DFT results

alpha-Ga2O3 (R-3c), gallium-site chromium (CrGa), neutral charge state, spin moment 3 μB, defect density 1×10²⁰ cm⁻³, orientationally averaged by HSE06 (partly with r2SCAN force constants) + T-matrix and Boltzmann transport (remark: the same calculation in r2SCAN missed its lab check; leaves out scattering by the defect's spin or reorientation) → lattice thermal conductivity at 300 K (free paths limited by boundaries to 20 nm) 5.57 W/(m K), lattice thermal conductivity at 300 K (free paths limited by boundaries to 100 nm) 8.47 W/(m K), lattice thermal conductivity at 300 K (free paths limited by boundaries to 1000 nm) 12.3 W/(m K)
Hf(MeCp)2(CH3) adsorbed on Si-terminated HfSi(210) (axes b < c < a) by RPBE//rev-vdW-DF2 (remark: the same calculation in rev-vdW-DF2 missed its lab check) → formation energy (against Hf(s), CH4(g) and H2(g)) 13.87 eV
CNTi2 (I41/amd), B(i) diffusion, in the (001) plane, along the fastest axis by r2SCAN+rVV10 + harmonic transition-state theory on rescaled r2SCAN geometries and vibrations (remark: not checked against measurements; most of the impurity would be trapped at vacancies, so a measured diffusivity would be lower) → log10 of the diffusivity in m²/s (100 °C) -22.2, log10 of the diffusivity in m²/s (400 °C) -15.3, log10 of the diffusivity in m²/s (800 °C) -12.2, activation energy of diffusion (Arrhenius slope at 400 °C) 1.14 eV, log10 of the diffusion prefactor D0 in m²/s (400 °C) -6.8
Si2Ti (Fddd), randomly distributed Cl_Si substitutional defects, mean over directions with stationary atoms, defect-to-lattice-site ratio 2.9:100, or 4% of the silicon positions by PBEsol + Kubo-Greenwood (remark: the extrapolation to zero broadening is over 20% unsure) → residual resistivity 41.8 μΩ cm, residual resistivity per defect concentration 15 μΩ cm per % of sites
O vacancy near the o-HfO2(100)/a-Al2O3 interface, d = 1.3 Å from interface 1 into a-Al2O3, local coordination 3 × Al by HISS (remark: one site in one model; shallow levels aren't counted; includes a wider rearrangement of the stack; a lower structure may be missing) → stable charge with the Fermi level at the VBM of orthorhombic HfO2 2 e, stable charge with the Fermi level at the CBM of orthorhombic HfO2 0.00 e
elementary step HCOOH* → CHOH* + O* on EtCp-covered Ru(10-15) (1.8 EtCp nm⁻²), surface cell area 1.69 nm² by rev-vdW-DF2 (remark: this method missed its lab check on clean surfaces' barriers; an adsorbed state may be short-lived) → activation barrier from the adsorbed reactant 0.84 eV
bare Co(0001), surface Co atom (bonded to 9 Co, and to Ta of the adsorbate; 0.2 Å below the adsorbate-free surface's top heavy atom) beside the adsorbed product of the step TaCl5 → TaCl4* + Cl*, coverage 1.19 per nm² by r2SCAN ΔSCF on r2SCAN+rVV10 geometries (remark: its lab check passed, but had no case like this; its calibration, in a metal, may not carry over; the product may have lower forms; about the mean of a spin-split line) → core-level Co 2p3/2 binding energy (from the Fermi level, calibrated to one measured line) 778.71 eV
a-In–Ga–Zn–O with cation ratio In:Ga:Zn = 3:1:2, O atom (bonded to 4 In; 3.25 Å from the defect) at interstitial H (charge -1; as H on metal; nearest metals Zn at 1.7 Å, In at 1.8 Å, In at 2.8 Å, In at 2.8 Å and Ga at 3.4 Å) by r2SCAN meta-GGA (remark: such values missed their lab check; a learned potential made the glass; usually not the lowest form at this charge) → quadrupole coupling C_Q of ¹⁷O 1.48 MHz, field-gradient asymmetry η 0.49